Simulation summary

1. tetradymite-type Sb2SeTe2 (R-3m), [1-100]–[0001] shear strain: +1.8%: vdW-DF3-opt2 elastic strain energy 0.779 meV/atom, shear stress σ_s 0.436 GPa
2. SnGe2Si2 (Imm2), +1.5% [100] uniaxial strain: r2SCAN elastic strain energy 2.081 meV/atom, uniaxial stress (+ tensile, − compressive) 1.870 GPa
3. SnPtO4 (Cmmm), +0.75% biaxial strain parallel to (100): mBEEF elastic strain energy 1.725 meV/atom, mean in-plane stress σ_∥ (positive = tensile) 4.409 GPa
4. keatite (SiO2) (P43212), +2.4% shear strain between [001] and [110]: non-SCC DFTB (tight binding) elastic strain energy 0.492 meV/atom, shear stress σ_s 0.493 GPa
5. CoPd5 (P-6m2), +0.8% biaxial strain parallel to (0001): SevenNet-0 (machine-learned potential) elastic strain energy 1.687 meV/atom, mean in-plane stress σ_∥ (positive = tensile) 2.204 GPa
6. La3LuBiSb3 (Amm2), +0.75% biaxial strain parallel to (001): PET-OMAD-S (machine-learned potential) (remark: doubtful: it relaxed to a cell whose proportions differ from the given one's by over 8%) elastic strain energy 1.001 meV/atom, mean in-plane stress σ_∥ (positive = tensile) 0.659 GPa
7. CsTmS2 (R-3m), +1% biaxial strain parallel to (0001): SevenNet-l3i5 (machine-learned potential) elastic strain energy 1.511 meV/atom, mean in-plane stress σ_∥ (positive = tensile) 0.835 GPa
8. CsPbInCl6 (P312), -1.5% biaxial strain in the (0001) plane: MACE-MPA-0 (machine-learned potential) elastic strain energy 1.478 meV/atom, mean in-plane stress σ_∥ (positive = tensile) -0.394 GPa
9. Sn6Ge5Si (P3m1), -0.8% biaxial strain parallel to (0001): PBEsol (remark: doubtful) elastic strain energy 1.197 meV/atom
10. WMo2S2Te4 (P3m1), -1% [11-20] uniaxial strain: rev-vdW-DF2 elastic strain energy 1.117 meV/atom, uniaxial stress (+ tensile, − compressive) -1.456 GPa
11. La4PdPt3Si4 (C2), +2% biaxial strain parallel to (001), zero out-of-plane strain: PET-OMat-S (machine-learned potential) elastic strain energy 12.13 meV/atom, mean in-plane stress σ_∥ (positive = tensile) 4.119 GPa
12. FeMg6Ge2 (P-62m), -3% biaxial strain in the (11-20) plane: r2SCAN (remark: doubtful: the cells may be in different spin or electronic states, so their differences needn't come from the stated change) elastic strain energy 13.39 meV/atom
13. U2Ni3Al (P6_3/mmc), +0.8% [11-20] uniaxial strain: r2SCAN (remark: doubtful) elastic strain energy 0.468 meV/atom, uniaxial stress (+ tensile, − compressive) 1.158 GPa
14. Hg2Zn3S2Te3 (R3m), +3% [1-100] uniaxial strain: PBEsol elastic strain energy 3.245 meV/atom, uniaxial stress (+ tensile, − compressive) 1.433 GPa
15. NaAu3HfTe4 (P-43m), +2.4% biaxial strain in the (001) plane: PET-MAD-S 1.6+D3(BJ) (machine-learned potential) elastic strain energy 5.466 meV/atom, mean in-plane stress σ_∥ (positive = tensile) 1.161 GPa
16. delta-Pd2Al3, uniaxial ε_[1-100] = +2%, ε_⊥ = 0: MEAM (force field) elastic strain energy 2.879 meV/atom, uniaxial stress (+ tensile, − compressive) 3.054 GPa